Simulation summary

Au2Mg2Ba (I4/mmm) by r2SCAN -> mean atomic volume 25.2 A^3/atom
Zn3Rh6NbHf2 (Immm) by PBEsol -> density of electronic states g(E) within roughly 0.4 eV on either side of the Fermi level 0.453 states/eV per atom
PdAuNiSn2 (P3m1), +1% biaxial strain in the (10-10) plane by optB88-vdW -> density of electronic states g(E) within roughly 0.2 eV on either side of the Fermi level 0.406 states/eV per atom, ΔE vs. the undeformed cell 1.050 meV atom⁻¹, mean in-plane stress σ_∥ (positive = tensile) 1.047 GPa
HfVBr6 (P-31m) by HSE06+D3(BJ) -> shear modulus (VRH average) 9.06 GPa, polycrystalline Young's modulus (Hill) 22.87 GPa, elastic stiffness constant C11 27.71 GPa, elastic stiffness constant C12 6.56 GPa, elastic stiffness constant C13 3.88 GPa, elastic stiffness constant C33 69.52 GPa
ordered Hg0.25Zn0.75Se0.75Te0.25 (P3m1) by PBEsol (remark: without LO-TO splitting) -> highest Γ-point phonon frequency 221 cm^-1
Ti2Nb2CN (Pm) by PET-OMat-S (machine-learned potential) -> lowest optical phonon frequency at Γ (imaginary shown as negative) 118.7 cm^-1
Mo2BaK2O8 (R-3m), ε_[1-100] = -2%, uniaxial by r2SCAN0 -> calculated minimum direct band gap 7.200 eV
BaYPd2Ga2 (P-3m1) by r2SCAN+SOC -> density of electronic states g(E) within roughly 0.2 eV on either side of the Fermi level 0.708 states/eV per atom
AgLuFr2I6 (Fm-3m) by PBEsol -> mean clamped-ion dielectric constant 4.708, directionally averaged long-wavelength refractive index 2.170, birefringence (n_e − n_o) 0.000
H3SBr (R3m), ε_[1-100] = +3%, uniaxial by optB88-vdW -> ΔE vs. the undeformed cell 1.015 meV atom⁻¹, stress along the uniaxial loading direction (positive for tension) 0.729 GPa
VZrI6 (P-31m), under 8 GPa by r2SCAN+D3(BJ) (remark: not the ground state) -> net magnetic moment μ 0.38 μ_B/atom
Ag2SiTeO6 (R3) by MACE-MPA-0 (machine-learned potential) -> heat of formation -1.33 eV atom⁻¹
WVNb (I4mm) by RPA@r2SCAN -> heat of formation 0.01 eV atom⁻¹
AuCaSrSb (F-43m) by HSE06 -> calculated VBM–CBM gap 0.70 eV
GaAl5P5As (Cm), -2% biaxial strain in the (001) plane by PBEsol -> calculated minimum direct band gap 1.417 eV
Mg4ZnSe5 (R3m) by mBJ -> calculated minimum direct band gap 3.249 eV